DFT results

- CsInS2 [R-3m]: PBEsol wavenumber of the lowest-lying optical phonon at the Brillouin zone centre (negative if imaginary) 55.10 1/cm
- Co₃RuAl₂ [Cm, #8]: PET-OMat-S (machine-learned potential) wavenumber of the lowest-lying optical phonon at the Brillouin zone centre (negative if imaginary) 102.3 1/cm
- Ga2Al3PAs4 [Imm2]: GFN1-xTB (tight binding) wavenumber of the lowest-lying optical phonon at the Brillouin zone centre (negative if imaginary) 52.39 1/cm
- CH₆F₆N₃As [R-3m, #166], at 6 GPa: HSE06+D3(BJ) wavenumber of the lowest-lying optical phonon at the Brillouin zone centre (negative if imaginary) 88.50 1/cm
- Zr3Bi2Sn [Cmcm]: HSE06 wavenumber of the lowest-lying optical phonon at the Brillouin zone centre (negative if imaginary) 30.71 1/cm
- Sc3CoMn2 [P4/mmm]: PET-OMat-S (machine-learned potential) wavenumber of the lowest-lying optical phonon at the Brillouin zone centre (negative if imaginary) 102.6 1/cm
- Ir₃Ni₂ [I4/mmm, #139]: PET-OMat-S (machine-learned potential) wavenumber of the lowest-lying optical phonon at the Brillouin zone centre (negative if imaginary) 79.41 1/cm
- BeNi2Si [P4/mmm]: vdW-DF2 wavenumber of the lowest-lying optical phonon at the Brillouin zone centre (negative if imaginary) 111.0 1/cm